We ran PBEsol on the band of the bend of OH bonded to Hf and Si (one mode per cell) at the reacting site after the step O-HfCl3* + H2Se → O-HfCl2(SeH)* + HCl (earlier: HfCl4 binds at O-H and loses Cl as HCl) on hydroxylated α-cristobalite SiO2(101) (single silanols, 4.9 OH/nm²) (1.6 nm² cell) (remark: not checked against measurements; the product may have lower forms; rough, from few k-points) and found that its infrared intensity (per cell, summed over both in-plane directions) is 100 km/mol.